Simulation summary

NdP2 (P21/c) by r²SCAN => formation energy per atom -1.21 eV per atom
AgHg₂Pt₂ (R3̄m, #166) by PBEsol => formation energy per atom 0.08 eV per atom
Ag₇F₃₂GdO₈TiV₇ (P1, #1) by r²SCAN => formation energy per atom -2.66 eV per atom
GaO₃Sc (R3̄, #148) by PBEsol => formation energy per atom -2.74 eV per atom
Ba₃₁Se₃₂ (Amm2, #38) by r2SCAN+rVV10 => formation energy per atom -2.31 eV per atom
IrTb₃Te₂ (C2/m, #12) by r²SCAN => formation energy per atom -1.39 eV per atom
InRh₂Th (P6₃/mmc, #194) by r²SCAN => formation energy per atom -0.80 eV per atom
Tl2Sr(SeO4)2 (R-3m) by r2SCAN+rVV10 => formation energy per atom -1.39 eV per atom
Co₅Ni₁₀O₁₆ (R3̄m, #166) by r2SCANh => formation energy per atom -1.43 eV per atom
AlW (P4/nmm, #129) by r²SCAN => formation energy per atom -0.12 eV per atom
ordered Ba₀.₇₅Ca₀.₂₅O (Amm2, #38) by r²SCAN => formation energy per atom -2.77 eV per atom
barium metasilicate (BaSiO₃) (Pnma, #62) by r²SCAN => formation energy per atom -3.15 eV per atom; vs observed: BaSiO3 (P212121): formation enthalpy = -1623.6 kJ/mol (298 K)
Y5W4Mo2O26 (P-1) by r2SCAN+U => formation energy per atom -2.73 eV per atom
SrH2S4 (P21) by rev-vdW-DF2 => formation energy per atom -0.67 eV per atom
LaYO3 (Ibca) by HSE06 => formation energy per atom -3.59 eV per atom
ZnBe3Se3S (Pmn21) by r²SCAN => formation energy per atom -0.95 eV per atom
iron distannide (FeSn₂) (I4/mcm, #140) by r²SCAN => formation energy per atom 0.13 eV per atom
As₂SiSr (I4̄2d, #122) by r²SCAN => formation energy per atom -0.75 eV per atom
CrRh₂Te₄ (C2/m, #12) by r²SCAN => formation energy per atom -0.43 eV per atom
Ag₈Au₂Br₃₀Te₅ (P1̄, #2) by r²SCAN => formation energy per atom -0.39 eV per atom
Br₂NbS₂ (C2/m, #12) by r²SCAN => formation energy per atom -1.01 eV per atom
Hf6C5Sb2 (R-3m) by r2SCAN+rVV10 => formation energy per atom -0.97 eV per atom
Au₄Hf₃O₈ (R3̄m, #166) by r²SCAN => formation energy per atom -2.11 eV per atom
GeMgNa₂O₄ (C222₁, #20) by HSE06 => formation energy per atom -2.08 eV per atom